DFT results

Calculations on a (100)-oriented La$_5$FeAg$_2$ surface [Pbam] (film 9.1 angstroms in thickness) with HISS yield a density of states within about 0.2 eV of the Fermi level of 0.753 states/eV per atom.
With N12, we obtain for a (10$\bar{1}$0)-oriented CaPd$_2$NiGa$_4$ surface [R$\bar{3}$m] (film 6.0 angstroms in thickness) a density of states within about 0.2 eV of the Fermi level of 0.515 states/eV per atom.
Calculations on an ultrathin sheet of CaMgP$_2$Se$_6$ [R3] (2 ML) with r2SCAN+rVV10 yield a cleavage energy of 0.25 J/m².
With MACE-MPA-0 (machine-learned potential), we obtain for a neutral Cu-on-N antisite in Zr$_4$CuC$_2$N [R$\bar{3}$m] (32-site supercell, all Δμ = 0 relative to the elemental phases) a formation energy of 5.58 eV.
Calculations on Li substituting for Zn (4-fold site) in Zn2VO4 [Imma] (1 in 8) with r2SCAN+D3(BJ)-ATM yield a net spin moment of the cell of 3 μB and a largest spin moment on one atom of 0.748 μB.
Calculations on Mg$_6$RhBi$_2$ [P$\bar{6}$2m] with optB88-vdW (remark: doubtful: it includes the strain energy of another functional's geometry) yield a formation energy of -0.31 eV per atom.
With PET-MAD-S 1.6 (machine-learned potential), we obtain for CaPdGe [P2$_1$/c] a volume of 20.5 Å³ per atom.
Calculations on boron disulfide [P2$_1$/c] with LDA yield a formation energy of -0.49 eV per atom.
With LDA, we obtain for a (001)-oriented C54 RuAl$_2$ surface (film 8.8 angstroms in thickness) a work function of 4.53 eV.
Calculations on an ultrathin sheet of VPt$_3$S$_4$Se$_4$ with HSE06 (remark: doubtful) yield an electron affinity of 5.08 eV.
With r2SCAN+SOC, we obtain for Ca$_3$Pt$_4$Ga$_2$ [C2/m] (remark: doubtful) a density of states within about 0.2 eV of the Fermi level of 0.432 states/eV per atom.
Calculations on a (311)-oriented L12 Ni$_3$In surface (film 4.4 angstroms in thickness) with HISS yield a density of states within about 0.2 eV of the Fermi level of 0.336 states/eV per atom, a spin polarisation near the Fermi level of -3.77 % and a largest spin moment on one atom of 0.976 μB.
With MACE-MPA-0 (machine-learned potential), we obtain for CaBi [P6$_3$/mmc] a formation energy of -0.79 eV per atom.
With LDA, we obtain for Sb incorporated on the Al sublattice (6-fold site) in Cu$_2$Al$_3$ [P$\bar{3}$m1] (sublattice concentration 1/18) (remark: doubtful: it includes the strain energy of another functional's geometry) a substitution energy of 1.81 eV.
Calculations on Rh$_4$PtGa$_5$ [P4/mmm] with PBEsol yield a volume of 13.7 Å³ per atom.
With BLYP, we obtain for the (110) surface of ScPtPdIn [F-43m] (9.2 Å film) (remark: doubtful) a density of states within about 0.2 eV of the Fermi level of 0.515 states/eV per atom.